Calculated properties

the reaction Mo(CO)6* → Mo(CO)5* + CO* on Mo(321) precovered with 10.8 O per nm², 1.67 nm² cell by harmonic transition-state theory on r²SCAN+rVV10//rev-vdW-DF2 (remark: the same calculation in rev-vdW-DF2 missed its lab check on clean surfaces' barriers; an adsorbed state may be short-lived; the layer rearranges into a higher form than its reference, and a lower one may exist; may be too fast, as any rise to the separated fragments isn't counted) -> log10 of the forward rate constant in s⁻¹ (200 °C) 10.0, log10 of the forward rate constant in s⁻¹ (300 °C) 9.7, log10 of the forward rate constant in s⁻¹ (400 °C) 9.5
the reaction Rh(acac)(cod)* → Rh(cyclo[CCH2CH2CHCHCH2CH2CH])(acac)* + H* on Rh(211) precovered with 5.6 CH3 per nm², 1.78 nm² cell, acac: acetylacetonate, cod: 1,5-cyclooctadiene by harmonic transition-state theory on optB88-vdW//rev-vdW-DF2 (remark: the same calculation in rev-vdW-DF2 missed its lab check on clean surfaces' barriers; may be too fast, as any rise to the separated fragments isn't counted) -> log10 of the forward rate constant in s⁻¹ (200 °C) 9.3, log10 of the forward rate constant in s⁻¹ (300 °C) 9.9, log10 of the forward rate constant in s⁻¹ (400 °C) 10.3, log10 of the reaction probability per collision from the gas (300 °C, if the layer doesn't block it) -0.3
(CH3)3CNH2* → CH3C(CH2)(CH3)NH2* + H* on Ru(0001) precovered with 1.3 dmpd nm⁻², 1.59 nm² cell, dmpd: 2,4-dimethylpentadienyl by harmonic transition-state theory on rev-vdW-DF2 (remark: this method missed its lab check on clean surfaces' barriers; may be too fast, as any rise to the separated fragments isn't counted) -> log10 of the forward rate constant in s⁻¹ (200 °C) 6.7, log10 of the forward rate constant in s⁻¹ (300 °C) 7.7, log10 of the forward rate constant in s⁻¹ (400 °C) 8.4
IrCl3* → IrCl2* + Cl* on Ir(111) already carrying 9.7 × 10¹⁴ O adatoms/cm², surface cell area 1.03 nm² by harmonic transition-state theory on rev-vdW-DF2 (remark: this method missed its lab check on clean surfaces' barriers; the layer rearranges into a higher form than its reference, and a lower one may exist; the search may have missed a lower arrangement of the layer; may be too fast, as any rise to the separated fragments isn't counted) -> log10 of the forward rate constant in s⁻¹ (200 °C) 7.9, log10 of the forward rate constant in s⁻¹ (300 °C) 8.9, log10 of the forward rate constant in s⁻¹ (400 °C) 9.6, log10 of the reaction probability per collision from the gas (300 °C, if the layer doesn't block it) 0.0